TiN(100), N→O substituted (5.6 nm⁻²), from the bare surface, recoil ejection of TiO from the surface, E_kick = 11.17 eV away from the surface along its normal, on TiO as a whole incl. bridging ligands, single run, 3 Ti-N, 1 Ti-O and 4 O-Ti anchoring bonds, Ti 0.27 Å below the topmost atom, 0.71 nm² cell, 0 K; r2SCAN molecular dynamics; F_restoring on TiO at t = 101.69 fs 0.70 eV/Å; F_restoring on TiO at t = 132.32 fs 0.38 eV/Å; F_restoring on TiO at t = 166.22 fs 0.27 eV/Å
adsorbate-free Ta(110), C atom (in CH3; bonded to 3 H, and to 3 Ta of the surface; one of 2 alike) of reacted InMe3 (split into CH3In (on Ta) and 2 × CH3 (on Ta)), at a coverage of 0.81/nm²; PBEsol ΔSCF on r2SCAN+rVV10 geometries (remark: not checked against measurements; other products may be lower); EB(C 1s) + Φ(adsorbate-free surface) − EB(C 1s, C bonded to 3 H and In in gas-phase InMe3) -0.34 eV
interstitial O in amorphous InGaZnO4, at a site where it rests at charge 0 as a peroxide ion, with O bonded to Ga at 1.86 Å, and O bonded to Zn at 2.01 Å, In at 2.15 Å, Fermi level at the conduction band minimum, against ½O2; HSE06 (relaxed in HSE06) (remark: a learned potential made the glass; not checked against measurements, and a related check on crystals missed; one site in one model; a lower form of another sort isn't counted); energy of formation for charge state -1 0.27 eV
Sn(NMe2)4 adsorbed on hydroxylated β-Ga2O3(010), with 5.8 terminal OH and 5.8 bridging OH per nm², coverage 0.73 per nm², intact; r2SCAN+rVV10; net Bader charge of the adsorbate 0.13 e; VL shift upon adsorption -0.37 eV
p(2×2) asymmetric-dimer reconstruction of clean Ge(100), surface Ge atom (bonded to 4 Ge, and to W of the adsorbate; 1.9 Å below the adsorbate-free surface's top heavy atom) beside the adsorbed product of the step WF5* → WF4* + F* (earlier: WF6 dissociates at its bond to F), at a coverage of 0.78/nm²; r2SCAN ΔSCF on r2SCAN+rVV10 geometries (remark: its lab check passed, but had no case like this; a 3p hole stands in for the 3d one; the product may have lower forms; less sure, as electrons probably drifted into a level that the hole pulls down); Ge 3d5/2 binding energy (referenced to the vacuum level of the adsorbate-free surface, calibrated to one measured line) 33.60 eV; Ge 3d5/2 BE shift from the substrate signal -0.20 eV; Ge 3d5/2 XPS shift due to final-state effects, measured from the substrate's own peak 0.01 eV
bare Au(111) substrate, ordered monolayer of the carboxylic acid C8H8O2 (R-COOH → RCOO* + ½ H2, R = benzyl), surface density 3.43 molecules per nm², 1 in each cell; rev-vdW-DF2 (remark: without the herringbone reconstruction); mean count of surface attachment bonds 2 per molecule; mean bonding distance between oxygen in the molecule and gold in the surface 2.24 Å
bare NiAl(110), ordered monolayer of the phosphonic acid C10H6F17O3P (R-PO(OH)2 → RPO3H* + ½ H2, R = 1H,1H,2H,2H-perfluorodecyl), 2.89 molecules per nm², 1 per cell; optB88-vdW on rev-vdW-DF2 geometries (remark: not checked against measurements); reaction energy per molecule relative to the uncoated surface and gas-phase molecules (negative = favorable) -3.58 eV
rutile TiO2 [P42/mnm], Ir on Ti's site, charge +2, spin 3/2, about D2h symmetry, nucleus: O with 3 Ti at 1.93 to 2.00 Å, 3.5 Å from the atom with the most spin, mean of 4 alike; PBEsol on HSE06 geometries (remark: the sign means little, as η is near 1); ¹⁷O quadrupolar coupling constant CQ 0.81 MHz
adsorbate-free Mo(110), band of the symmetric Mo-C stretch of C bonded to three Mo, O and Ru (mixed with the skeletal bend at C bonded to three Mo, O and Ru; symmetric Ru-C stretch of C bonded to three Mo, O and Ru; the higher in wavenumber of 2 such; one mode per cell) at the reacting site after the step Ru(dmbd)(CO)3 → Ru(dmbd)(CO)2* + CO* (dmbd = 2,3-dimethylbutadiene), simulation cell of 1.1 nm²; r2SCAN+rVV10 (remark: the product may have lower forms); mean bond length ⟨r⟩ of the stretching bonds 2.206 Å; Cartesian interatomic force constant along the bond 6.2 eV/Å²; contrib. of named motion to band 36 %
Ta(CH3O)5(NH)* dissociation into Ta(CH3O)5* + NH* on the nitrogen-terminated (10-11) surface of ε-TaN; optB88-vdW//rev-vdW-DF2 (remark: this method puts whole depositions too far uphill); reaction energy for separately adsorbed reactants and products -0.98 eV
OsAl [Pm-3m], Ti on Os's site; r²SCAN (remark: not checked against measurements); dissolution energy of Ti with elemental bulk Ti and Os as reference states -0.26 eV
aqueous conversion of [Ti(H2PO4)2(OH)3(H2O)]⁻ (octahedral, singlet, ligand bound by 2 phosphoryl O, protonated at phosphoryl O ×4) to [Ti(HPO4)(H2PO4)(OH)2(H2O)]⁻ (octahedral, singlet, ligand bound by 3 phosphoryl O, protonated at phosphoryl O ×3), balanced by liquid water; ligand, in any protonation state: phosphate; LC-ωPBE-D3(BJ)/SMD//B3LYP-D4 with no outer waters (remark: not checked against measurements); ΔG° at 25 °C -12.9 kJ mol⁻¹
O-deficient site (V_O) with added F close to the a-Al2O3/a-SiO2 interface, in the amorphous SiO2, 1.7 Å away from interface 1; TASK (remark: one site in one model; a metastable level in HSE06; the same calculation in HSE06 missed its lab check); (+1/0) charge transition level above the a-Al2O3 VBM 5.44 eV
non-crystalline Ga-Zn oxide of metal composition Ga:Zn = 2:1, O atom (bonded to 2 Ga and 1 Zn; 2.59 Å from the defect) at interstitial H (charge -1; as H on metal; nearest metals Ga at 1.6 Å, Ga at 2.5 Å, Ga at 2.9 Å, Ga at 3.0 Å and Ga at 3.2 Å); HSE06 on r2SCAN geometries (remark: such values missed their lab check; a learned potential made the glass; usually not the lowest form at this charge); ¹⁷O quadrupole coupling C_Q (eQV_zz/h) 5.06 MHz
MgO(100), initially bare, with O swapped for 2 F at 2.8 nm⁻², recoil ejection of F from the surface, one trajectory with 17.41 eV imparted along the outward normal to F lying 2.01 Å below the uppermost atom and held to the surface by 4 F-Mg bonds, 1.41 nm² surface cell at 0 K; r2SCAN molecular dynamics; attractive force drawing F back to the surface after 37.01 fs 1.57 eV/Å; attractive force drawing F back to the surface after 44.47 fs 1.19 eV/Å; attractive force drawing F back to the surface after 53.44 fs 0.63 eV/Å; attractive force drawing F back to the surface after 61.58 fs 0.44 eV/Å
near-interface C adatom dangling bond over second-layer C, 3 × Si back bonds, nitrided SiO2 on polar 4H-SiC, 0.5 Å into the amorphous SiO2 from interface 1, the Si face, (0001), of 4H-SiC against nitrided SiO2, total charge 0, reaction: C-H → bare C + H in a nearby bond; HISS + transition-state theory with a kT/h prefactor (remark: one path at one site in one model; more than one step, with one saddle converged; a lower spin state wasn't relaxed; the same calculation in HSE06 missed its lab check); log10 kf (kf in s⁻¹, ZPE-corrected) at 125 °C -58.2; log10 kf (kf in s⁻¹, ZPE-corrected) at 400 °C -28.9
rhombohedral bismuth(III) telluride [R-3m], Ta_i; G₀W₀@r2SCAN + r2SCAN+rVV10 relaxation energies (remark: a lower state may be missing; spin-orbit coupling matters here, and is left out; less sure for a partly filled d or f shell; a charge may not be stable; an unsure finite-size correction; not converged with the cell's size; not checked against measurements); (4+/5+) defect level above the top of the valence band 0.24 eV
baddeleyite-type hafnia, Ir_i, charge 0, spin 1/2, about C1 symmetry, nucleus: Ir with 4 O at 2.07 to 2.47 Å and 4 Hf at 2.51 to 2.83 Å, part of the defect and with the most spin; HSE (remark: transition-metal guests' couplings missed their lab check; this charge is never the stable one; the orbital term is left out, and may be large; the isotropic part lacks core polarization; in a test radical the isotropic part was over 25% off the all-electron value); anisotropic ¹⁹³Ir hyperfine constant b (A∥ = a + 2b) -14.9 MHz
Al(CH3)2Cl* → Al(CH3)Cl* + CH3* on F-precovered, Al-terminated Al3Ti(110) (15.0 F/nm²), A = 1.4 nm²; harmonic transition-state theory on optB88-vdW//rev-vdW-DF2 (remark: the same calculation in rev-vdW-DF2 missed its lab check on clean surfaces' barriers; the surface itself rearranges; the layer rearranges into a higher form than its reference, and a lower one may exist; the layer has a lower arrangement that the search missed; the barrier may be too high, as the path starts above the reactants' lowest state; may include a further rebuilding of the surface; may be too fast, as any rise to the separated fragments isn't counted); log10 kf(200 °C) in s⁻¹ -3.2; log10 kf(300 °C) in s⁻¹ -0.5; log10 kf(400 °C) in s⁻¹ 1.4
m-zirconium dioxide, Mn_Zr, charge -1, spin 2, about C1 symmetry, nucleus: Zr with 7 O at 2.06 to 2.31 Å, 3.3 Å from the atom with the most spin; PBEsol on HSE06 geometries (remark: hardly checked against measurements for such a metal; the isotropic part lacks core polarization); ⁹¹Zr anisotropic hyperfine coupling constant b (A∥ = a + 2b) -0.35 MHz
the third transition state in the aqueous cleavage of the Si-O bond of Si(OH)3-OAl(OH)2(H2O) (a cluster model of a silicate of Al) by HF with H3O⁺, 3 further explicit waters, etchant at 1 mol/L, its parts already together, associative path; at this point: Si-O breaks; B3LYP-D4/C-PCM; r(Si–O_leaving) 2.886 Å; absolute value of the imaginary frequency 52 cm⁻¹
non-crystalline In-Zn oxide of metal composition In:Zn = 5:1, O atom (bonded to 3 In and 1 Zn; 3.02 Å from the defect) at an O vacancy holding one H (charge +1; as H on metal; the missing O was bonded to 2 In and 1 Zn; nearest metals Zn at 1.9 Å, In at 2.2 Å, In at 2.6 Å, Zn at 2.7 Å and In at 3.3 Å); r²SCAN (remark: such values missed their lab check; a learned potential made the glass; includes a lasting rearrangement of the glass); ¹⁷O quadrupole coupling C_Q (eQV_zz/h) 2.72 MHz; EFG asymmetry parameter η 0.53
P replacing Si at the coincidence heterointerface of CoSi(001) in the B20 structure and the N-terminated (111) face of TiN, solute replacing Si, d = 1.7 Å from the interface plane, solute density 1/1.15 nm⁻², coincidence cell 6:15, twist 0°, ε(TiN) = 1.5%, -2.4%; r²SCAN (remark: not checked against measurements; an idealized interface, with no sites tried inside the TiN; r2SCAN probably overstates its magnetism; may not be fully relaxed; the host has moments that may be an artifact; the interface was relaxed in a higher electronic state); segregation energy relative to a substitutional site in bulk CoSi (negative = favorable segregation) -0.54 eV
near-interfacial H_i defect in a heterostructure of HfO2/SiO2 on Si0.5Ge0.5(001) epitaxially strained to Si, 1.3 Å from the upper (001) face of Si0.5Ge0.5, interface 1, into amorphous SiO2, bonded to 1 Si (charge +1) or 1 Si (charge -1); HSE (remark: one site in one model; shallow levels aren't counted); sole stable charge state within the Si0.5Ge0.5 band gap -1 e
thermal MoI4–SiH4–H2 ABC ALD cycle for MoSi2 on the Mo/Si-terminated (110) face of tetragonal MoSi2, doses: 10 Pa for 2 s then 100 Pa for 10 s then 100 Pa for 10 s, with 5 s purges; a mean-field microkinetic model on r2SCAN+rVV10//rev-vdW-DF2 (worse than guessing on published processes) (remark: this model missed its lab check; growth from the precursor alone may be false; some by-products' volatility is assumed; no growth of MoSi2; that may be false, as this functional puts deposition too far uphill); net growth per cycle of molybdenum at a deposition temperature of 100 °C 0.00 atoms/nm²; net growth per cycle of silicon at a deposition temperature of 100 °C 0.00 atoms/nm²; net growth per cycle of molybdenum at a deposition temperature of 200 °C 0.00 atoms/nm²; net growth per cycle of silicon at a deposition temperature of 200 °C 0.00 atoms/nm²; net growth per cycle of molybdenum at a deposition temperature of 300 °C 0.00 atoms/nm²; net growth per cycle of silicon at a deposition temperature of 300 °C 0.00 atoms/nm²
hydrolytic cleavage of the silicon–oxygen bond of the SiGe model compound SiH2(GeH3)-OH facilitated by aqueous H3PO4, 3 additional explicit water molecules, 1 M etchant, associative mechanism; r2SCAN-D4/SMD//B3LYP-D4 (remark: this method missed its lab check; in ωB97M-V/SMD it lies below a neighboring minimum, so is no barrier from that side); ΔG_TS1 referenced to the separate reactants (Si–O bond making and H transfer, T = 25 °C) 44.0 kJ mol⁻¹; ΔG(TS2, Si–O cleavage + H transfer) vs. separated reactants at 25 °C 52.5 kJ mol⁻¹
an extra Ir atom in amorphous Ta2O5, charge +3, mean over cells' lowest sites; r²SCAN (remark: this method missed its lab check; a learned potential made the glass); nearest-neighbour distance from Ir 2.00 Å
Al(CH3)2Cl on Al/Ir-terminated IrAl(110) with 2.9 preadsorbed CH2CHCH2 per nm², A = 1.02 nm²; RPBE//rev-vdW-DF2 (remark: the same calculation in rev-vdW-DF2 missed its lab check on clean surfaces); adsorption energy ΔE_ads (exothermic negative) -0.13 eV; change in adsorption energy relative to the clean surface (positive = weaker binding) 0.74 eV
non-crystalline In-Ga oxide of metal composition In:Ga = 1:5, O atom (bonded to 3 Ga at 1.83 to 1.91 Å), quenched sample no. 4, free of defects; r²SCAN (remark: such values missed their lab check; a learned potential made the glass); ¹⁷O quadrupole coupling C_Q (eQV_zz/h) 5.06 MHz; EFG asymmetry parameter η 0.18
the gas-phase protolysis Ta(CH3)2Cl2F + HF → Ta(CH3)Cl2F2 + CH4; r2SCAN-D4//ωB97X-D3(BJ) (remark: the same calculation in ωB97M-V missed its lab check on transition metals' reaction enthalpies); ΔH_rxn at 298 K -187.7 kJ mol⁻¹
decomposition of adsorbed CH3C to adsorbed CH3 and adsorbed atomic carbon on Co/Si-terminated CoSi2(110); rev-vdW-DF2; length of the breaking C-C bond at the TS 2.26 Å; ν‡ (magnitude of the imaginary frequency, fixed slab) 246 cm⁻¹; Bader charge on the adsorbate in the transition state (net) -1.85 e; zero-point energy correction to the forward activation energy -0.08 eV
MoC [P-6m2], Pt on C's site; r²SCAN; partial charge on platinum from Bader analysis -0.75 e; magnetic moment on the Pt atom 0 μB; relaxation volume 16.2 Å³; nearest Pt–Mo separation 2.34 Å; nearest Pt–C separation 2.44 Å